DFT results

Task: estimate the r²SCAN result for tetragonal Cu4 Ge1 La2 Sn3 (P-4m2).
Answer: bare Drude plasma energy 4.26 eV, lowest principal unscreened plasma frequency 3.63 eV, lowest volume plasmon energy E<sub>p</sub> 13.37 eV, LSPR quality factor −ε′/ε″ (λ = 633 nm) 0.01, absorptance averaged over the solar spectrum in the opaque limit 42 % and light transmittance τ<sub>v</sub> of a 10 nm layer 26 %

Q: What does r²SCAN give for Ba2CuAlF9 (P21)?
A: The volume per atom is 14.0 Å^3/atom.

Task: estimate the r2SCAN+rVV10 result for InIBr (C2).
Answer: E<sub>form</sub> -0.71 eV/atom

Q: What does r2SCAN+U+rVV10 give for roubaultite (Cu<sub>2</sub>U<sub>3</sub>O<sub>8</sub>(CO<sub>3</sub>)<sub>2</sub>(OH)<sub>2</sub>·4H<sub>2</sub>O)?
A: The mean atoms-in-molecules (AIM) basin volume for Cu is 9.8 Å^3, the mean atoms-in-molecules (AIM) basin volume for U is 14.2 Å^3, the mean atoms-in-molecules (AIM) basin volume for H is 1.7 Å^3, the mean atoms-in-molecules (AIM) basin volume for C is 3.3 Å^3 and the mean atoms-in-molecules (AIM) basin volume for O is 15.3 Å^3.

Q: What does r²SCAN give for tetragonal Ca1 Zn3 Zr2 (P4/mmm)?
A: The mean atoms-in-molecules (AIM) basin volume for Ca is 14.8 Å^3, the mean atoms-in-molecules (AIM) basin volume for Zr is 17.3 Å^3 and the mean atoms-in-molecules (AIM) basin volume for Zn is 23.5 Å^3.

Q: What does r²SCAN give for hexagonal As2 Rh1 Sc2 (P6<sub>3</sub>/mmc)?
A: The calculated E<sub>g</sub> is 0.00 eV.

Q: What does r²SCAN give for tetragonal Ag2 In1 Se4 Te1 (I-4m2)?
A: The N(E<sub>F</sub>) is 0.28 per eV per atom.

Q: What does r²SCAN give for tetragonal Ag2 Al2 Sr1 (I4/mmm)?
A: The imaginary part of the dielectric constant due to interband transitions at 3 eV is 5.2 and the imaginary part of the dielectric constant due to interband transitions at 5 eV is 4.4.

Q: What does r2SCAN+U give for monoclinic CeCm<sub>3</sub>(PO<sub>4</sub>)<sub>4</sub> (Cm)?
A: The conduction-band effective mass along b is 27 mₑ.

Task: estimate the r2SCAN+rVV10 shifted to the HSE06 gap result for monoclinic Bi2 Np1 S6 Tl3 (C2/m).
Answer: index of refraction at 589 nm almost perpendicular to the ab-plane 3.46, refractive index at 589 nm in a direction 7° from the a axis 3.50 and refractive index n<sub>b</sub> at 589 nm 3.55

Task: estimate the r²SCAN result for tetragonal Pd4 Rh1 Sn3 Sr2 (P-4m2).
Answer: N(E<sub>F</sub>) with SOC 0.75 per eV per atom

Task: estimate the r2SCAN+rVV10 result for monoclinic C<sub>14</sub>H<sub>12</sub>BBrN<sub>2</sub>O<sub>2</sub> (C2/m).
Answer: C 2p orbital occupancy per atom 2.8, band center ε_2p − E<sub>VBM</sub> of occupied C states -4.52 eV, H 1s orbital occupancy per atom 0.7, band center ε_1s − E<sub>VBM</sub> of occupied H states -5.69 eV, B 2p orbital occupancy per atom 1.3 and band center ε_2p − E<sub>VBM</sub> of occupied B states -4.09 eV